Q: What does vdW-DF-cx give for a neutral Li interstitial in In3Al2N3As2 (Cm) (30-atom cell, from the pure elements) (remark: doubtful: it includes the strain energy of another functional's geometry)?
A: The E_f is 0.0 eV.

Task: estimate the DFT (LDA) result for a neutral Nb self-interstitial (Nb_i) in NbS7TeW3 (P3m1) (36 atoms per supercell, pure elements as reference) (remark: doubtful: it includes the strain energy of another functional's geometry).
Answer: E_f 2.4 eV

Task: estimate the DFT-PBEsol result for a neutral Fe-on-Ge antisite in ThFe2Ge2 (I4/mmm) (25-atom cell, from the pure elements).
Answer: E_f 1.8 eV

Task: estimate the MS1 result for a neutral As-on-Al antisite (As_Al) (site 4 of 6) in ordered In0.25Al0.75P0.625As0.375 (P3m1) (64 atoms per supercell, pure elements as reference) (remark: doubtful: it includes the strain energy of another functional's geometry).
Answer: E_f 2.7 eV

Q: What does PET-OMat-S (machine-learned potential) give for the neutral Sc vacancy (V_Sc) (site 2 of 3) in In2N6Sc3Y (C2) (36 atoms per supercell, pure elements as reference)?
A: The E_f is 8.4 eV.

Task: estimate the DFT-PBEsol result for a neutral Ga vacancy (site 4 of 6) in InGa6Sb7 (P1) (28-atom cell, from the pure elements).
Answer: E_f 2.0 eV

Task: estimate the r²SCAN+D4 result for a neutral Li vacancy (site 1 of 2) in Cs2Li3GaO4 (Ibam) (40-atom cell, from the pure elements).
Answer: E_f 4.3 eV

Task: estimate the MACE-MPA-0 (machine-learned potential) result for a neutral Hf vacancy in Hf2Mo4CN5 (C2) (36-atom cell, from the pure elements).
Answer: E_f 3.2 eV